First-principles data

compound; symmetry; system; method; remark; result
Ti₂NbRuAl₄; Pmmm, no. 47; Ta-for-Nb substitution, 1 out of 4; PBEsol; -; density of states N(E) averaged over approximately EF ± 0.4 eV 0.642 states/eV per atom
Co4Hf2SiGe3; Amm2; -; HSE06; -; "density of states N(E) averaged over approximately EF ± 0.4 eV 0.316 states/eV per atom; alloy formation enthalpy from the I4/mmm parent compounds Co₂HfSi₂ and Co₂HfGe₂ 0.098 meV/atom"
Cs₂Rh₂NiS₄; -; thin (110)-oriented layer, around 8 Å in thickness, indices relative to the ordered structure's axes, outermost S exchanged for Se; r2SCAN; -; "density of states N(E) averaged over approximately EF ± 0.2 eV 0.624 states/eV per atom; DOS spin polarization near EF -38.28 %; largest single-site spin moment (m_max) 0.568 Bohr magnetons"
NiAu₂In; P4/mmm, no. 123; Pt-for-Au substitution, 1 out of 16; HSE06; -; density of states N(E) averaged over approximately EF ± 0.4 eV 0.351 states/eV per atom
ordered InP₀.₇₅As₀.₂₅; P3m1, no. 156; (112̄0) surface, 4.2 Å thick film; HSE06; -; electron affinity χ 3.30 eV
Zr8Ga3Co; P422; -; TM; -; E_form -0.44 eV per atom
Rh2Pd; P-3m1; -; r2SCAN; -; "density of states N(E) averaged over approximately EF ± 0.2 eV 1.579 states/eV per atom; average vF 3.671 10⁵ m/s"
Y₃Pd₂Cd₄; C2/m, no. 12; -; PBEsol; -; E_form -0.53 eV per atom
Sc₅CuS₈; F4̄3m, no. 216; neutral Cu antisite on the S site (next to 4 Sc), 28-atom cell, chemical potentials of the pure elements; PET-OMat-S (machine-learned potential); -; ΔEf 4.61 eV
YCoAl₅; P4/mmm, no. 123; -; HSE06; -; "elastic tensor component C33 224.3 GPa; elastic tensor component C44 71.21 GPa; Poisson's ratio (Hill) 0.187"
NaAgC₂; P4/mmm, no. 123; neutral Ag antisite on the Na site, 32-atom cell, chemical potentials of the pure elements; LDA; doubtful: it includes the strain energy of another functional's geometry; ΔEf 2.65 eV
NaSbS2; -; (001) film, about 11 Å thick, with Li for the outermost Na; r2SCAN; -; valence band maximum below the vacuum level 5.09 eV